Calculated properties

Task: estimate the transition-state theory with Eckart tunneling on ωB97M-V//ωB97X-D3(BJ) result for the ligand redistribution Ti(CH$_{3}$)Cl$_{3}$(g) + SiH$_{2}$Cl$_{2}$(g) → TiH(CH$_{3}$)Cl$_{2}$(g) + SiHCl$_{3}$(g) (remark: not checked against measurements).
Answer: log10 of the reaction probability per collision (100 °C, high-pressure limit) -21.0, log10 of the reaction probability per collision (200 °C, high-pressure limit) -17.7, log10 of the reaction probability per collision (300 °C, high-pressure limit) -15.6 and log10 of the reaction probability per collision (400 °C, high-pressure limit) -14.1

Task: estimate the transition-state theory with Eckart tunneling on ωB97M-V//ωB97X-D3(BJ) result for the gas-phase oxidative addition RhH(CO)3 + Cl2 → RhHCl2(CO)3 (remark: this method missed its lab check on rates; spin-contaminated; may be far slower at low pressure).
Answer: log10 of the reaction probability per collision (100 °C, high-pressure limit) -15.0, log10 of the reaction probability per collision (200 °C, high-pressure limit) -13.0, log10 of the reaction probability per collision (300 °C, high-pressure limit) -11.6 and log10 of the reaction probability per collision (400 °C, high-pressure limit) -10.5

Task: estimate the transition-state theory with Eckart tunneling on ωB97M-V//ωB97X-D3(BJ) result for the protolytic ligand exchange Zr(N(CH$_{3}$)$_{2}$)4 + CH$_{3}$OH → Zr(N(CH$_{3}$)$_{2}$)3(CH$_{3}$O) + HN(CH$_{3}$)$_{2}$ in the gas phase (remark: this method missed its lab check on rates; overstated, as the saddle lies below the reactants).
Answer: log10 of the reaction probability per collision (100 °C, high-pressure limit) -0.7, log10 of the reaction probability per collision (200 °C, high-pressure limit) -1.6, log10 of the reaction probability per collision (300 °C, high-pressure limit) -2.3 and log10 of the reaction probability per collision (400 °C, high-pressure limit) -2.7

Q: What does transition-state theory with Eckart tunneling on ωB97M-V//ωB97X-D3(BJ) give for the gas-phase conversion of WH$_{2}$Cl$_{3}$ to WH$_{3}$Cl$_{2}$ via protonolysis by H$_{2}$ with release of HCl (remark: this method missed its lab check on rates; a structure keeps a stray imaginary mode; strong spin-orbit coupling is left out)?
A: The log10 of the reaction probability per collision (100 °C, high-pressure limit) is -17.8, the log10 of the reaction probability per collision (200 °C, high-pressure limit) is -14.9, the log10 of the reaction probability per collision (300 °C, high-pressure limit) is -13.0 and the log10 of the reaction probability per collision (400 °C, high-pressure limit) is -11.6.

Task: estimate the transition-state theory with Eckart tunneling on ωB97M-V//ωB97X-D3(BJ) result for the gas-phase conversion of Rh(CH$_{2}$CHCH$_{2}$)(CO)$_{2}$ to Rh(PH$_{2}$)(CO)$_{2}$ via protonolysis by PH$_{3}$ with release of CH$_{3}$CHCH$_{2}$ (remark: this method missed its lab check on rates).
Answer: log10 of the reaction probability per collision (100 °C, high-pressure limit) -16.3, log10 of the reaction probability per collision (200 °C, high-pressure limit) -13.8, log10 of the reaction probability per collision (300 °C, high-pressure limit) -12.2 and log10 of the reaction probability per collision (400 °C, high-pressure limit) -11.0

Task: estimate the transition-state theory with Eckart tunneling on ωB97M-V//ωB97X-D3(BJ) result for the gas-phase protolysis Mo((CH3)3CN)2(N(CH3)2)2 + CH3CH(CH3)OH → Mo(CH3CH(CH3)O)((CH3)3CN)2(N(CH3)2) + HN(CH3)2 (remark: this method missed its lab check on rates).
Answer: log10 of the reaction probability per collision (100 °C, high-pressure limit) -8.7, log10 of the reaction probability per collision (200 °C, high-pressure limit) -8.6, log10 of the reaction probability per collision (300 °C, high-pressure limit) -8.5 and log10 of the reaction probability per collision (400 °C, high-pressure limit) -8.4

Task: estimate the transition-state theory with Eckart tunneling on ωB97M-V//ωB97X-D3(BJ) result for the ligand redistribution BBr$_{3}$(g) + AlI$_{3}$(g) → BBr$_{2}$I(g) + AlBrI$_{2}$(g) (remark: not checked against measurements; overstated, as the saddle lies below the reactants).
Answer: log10 of the reaction probability per collision (100 °C, high-pressure limit) -3.7, log10 of the reaction probability per collision (200 °C, high-pressure limit) -4.2, log10 of the reaction probability per collision (300 °C, high-pressure limit) -4.6 and log10 of the reaction probability per collision (400 °C, high-pressure limit) -4.8

Task: estimate the transition-state theory with Eckart tunneling on ωB97M-V//ωB97X-D3(BJ) result for the gas-phase conversion of SiHCl$_{2}$OCH$_{3}$ to SiCl$_{2}$(OCH$_{3}$)$_{2}$ via protonolysis by CH$_{3}$OH with release of H$_{2}$ (remark: this method missed its lab check on rates).
Answer: log10 of the reaction probability per collision (100 °C, high-pressure limit) -21.2, log10 of the reaction probability per collision (200 °C, high-pressure limit) -18.1, log10 of the reaction probability per collision (300 °C, high-pressure limit) -15.9 and log10 of the reaction probability per collision (400 °C, high-pressure limit) -14.4

Task: estimate the transition-state theory with Eckart tunneling on ωB97M-V//ωB97X-D3(BJ) result for the gas-phase ligand exchange MoHCp(CO)3 + Al(CH3)3 → Mo(CH3)Cp(CO)3 + AlH(CH3)2 (remark: not checked against measurements).
Answer: log10 of the reaction probability per collision (100 °C, high-pressure limit) -30.5, log10 of the reaction probability per collision (200 °C, high-pressure limit) -25.4, log10 of the reaction probability per collision (300 °C, high-pressure limit) -22.0 and log10 of the reaction probability per collision (400 °C, high-pressure limit) -19.6

Q: What does transition-state theory with Eckart tunneling on ωB97M-V//ωB97X-D3(BJ) give for the gas-phase ligand exchange PtH2(MeCp)(CH3) + SiH4 → PtH3(MeCp) + SiH3CH3 (remark: not checked against measurements; a far lower saddle may exist)?
A: The log10 of the reaction probability per collision (100 °C, high-pressure limit) is -32.4, the log10 of the reaction probability per collision (200 °C, high-pressure limit) is -26.5, the log10 of the reaction probability per collision (300 °C, high-pressure limit) is -22.6 and the log10 of the reaction probability per collision (400 °C, high-pressure limit) is -19.9.

Task: estimate the transition-state theory with Eckart tunneling on ωB97M-V//ωB97X-D3(BJ) result for the gas-phase protolysis Ru(EtCp)(dmpd) + HI → Ru(dmpd)I + EtCpH (EtCpH: 1-ethylcyclopentadiene, dmpd: 2,4-dimethylpentadienyl) (remark: this method missed its lab check on rates; a structure keeps a stray imaginary mode; a lower saddle may exist).
Answer: log10 of the reaction probability per collision (100 °C, high-pressure limit) -27.0, log10 of the reaction probability per collision (200 °C, high-pressure limit) -22.1, log10 of the reaction probability per collision (300 °C, high-pressure limit) -19.0 and log10 of the reaction probability per collision (400 °C, high-pressure limit) -16.7

Q: What does transition-state theory with Eckart tunneling on ωB97M-V//ωB97X-D3(BJ) give for the bimolecular gas-phase insertion step SiHCl + AlF$_{3}$ → Al(SiHClF)F$_{2}$ (remark: this method missed its lab check on rates; in ωB97M-V at 300 °C it's limited by collisions, so only an upper bound; overstated, as the saddle lies below the reactants; may be far slower at low pressure)?
A: The log10 of the reaction probability per collision (100 °C, high-pressure limit) is 0.0, the log10 of the reaction probability per collision (200 °C, high-pressure limit) is 0.0, the log10 of the reaction probability per collision (300 °C, high-pressure limit) is 0.0 and the log10 of the reaction probability per collision (400 °C, high-pressure limit) is -0.1.